trigonal Cl6CoLiRb2 in P-3m1 by PET-OMat-S (machine-learned potential) → volume 26.4 Å³ per atom
monoclinic Cu2Se3Te in Cc by PET-OMat-S (machine-learned potential) → energy of formation -0.06 eV per atom
CaCu2P2 in I4/mmm, Cl substituting for P, 1 in 18 by BEEF-vdW (remark: doubtful: it includes the strain energy of another functional's geometry) → substitution energy -0.31 eV
cubic MoNbRhTa in F-43m, Ir dopant on a Rh site, 1 in 8 by PET-OMat-S (machine-learned potential) → substitution energy -0.34 eV
Mn4AlC2As in P-6m2 by HISS → net moment 1.39 μB per atom
NbVMn2 in P4/mmm, (110) surface, 4.1 Å film by r2SCAN meta-GGA (remark: doubtful) → work function 4.40 eV
monoclinic barium tungsten oxide in C2/c, Si dopant on an O site, 1 in 16 by WC (remark: doubtful: it includes the strain energy of another functional's geometry) → substitution energy 7.37 eV
triclinic I4MoOTl in P1 by r²SCAN+rVV10 (remark: not the ground state) → lattice constant a 4.014 Å, lattice constant b 7.414 Å, lattice constant c 8.187 Å
orthorhombic Ru7Si8Zn in Cmmm, middle pair by r2SCAN meta-GGA → density of states within about 0.4 eV of the Fermi level 0.226 states/eV per atom, interaction energy of the pair (negative for attraction) -0.134 eV
double perovskite La2MgO6Pt(010) surface, 11.3 Å film by GGA-PBEsol → ionization potential 5.15 eV
monoclinic La8P8SSe7 in Pm by PET-OMAD-S+D3(BJ) (machine-learned potential) → bulk modulus 54 GPa
orthorhombic AlGaScZn in Pmmm, neutral Sc on the Al site, 32-atom cell by r²SCAN+SOC → density of states within about 0.4 eV of the Fermi level 0.353 states/eV per atom
Rh3In in Pmmn by HSE06 hybrid DFT → density of states within about 0.2 eV of the Fermi level 0.590 states/eV per atom
Ir2AuSi2 in I4/mmm, (101) surface, 10.4 Å film by HSE06 hybrid DFT → calculated band gap 0.00 eV
monoclinic Ag4Cu3Pt in C2/m by r2SCAN meta-GGA → mean distance from Pt to its 12 nearest neighbours 2.769 Å, mean distance from Ag to its 12 nearest neighbours 2.769 Å
Sc3Te4 in C2/m, (110) surface, 7.8 Å film by DFT-LDA (remark: doubtful: it includes the strain energy of another functional's geometry) → surface energy 0.78 J/m²